Simulation summary

At the r2SCAN molecular dynamics level, one impact of a neutral 50 eV Ar atom on Si(100)-(2×1), with one F on each dimer atom (incident along the normal, on a line that passes 1.28 Å from F 1.5 Å above the top and 1.26 Å from Si at the top, slab at 0 K, depths below the host's highest atom, negative above it) (remark: one trajectory, not a mean) shows a kinetic energy of the slab (at 27.9 fs) of 9.30 eV, a kinetic energy of the slab (at 33.6 fs) of 11.64 eV, a kinetic energy of the slab (at 34.9 fs) of 13.44 eV, a kinetic energy of the slab (at 70.4 fs) of 26.37 eV, a kinetic energy of the slab (at 159 fs) of 13.33 eV and a kinetic energy of the slab (at 258 fs) of 14.44 eV.